DFT results

Task: estimate the PET-OMat-S (machine-learned potential) result for Cs$_4$HfTiCl$_{12}$ [R-3m, #166].
Answer: E$_f$ -2.1 eV/atom

Task: estimate the DFT (LDA) result for YAlGaN$_3$ [P3m1, #156].
Answer: density 6.040 g cm⁻³, mean nearest-neighbour (NN) spacing 2.145 Å, unit cell dimension a 3.109 Å, length of lattice vector c 7.477 Å and average distance from the Al site to its 6 nearest neighbors 2.110 Å

Task: estimate the DFT-PBEsol result for epsilon-Fe2N-type W$_2$C.
Answer: V/N 12 Å³/atom

Task: estimate the GW (G0W0 from PBE) result for In$_2$Al$_2$P$_3$As [Pm, #6].
Answer: calculated bandgap 1.6 eV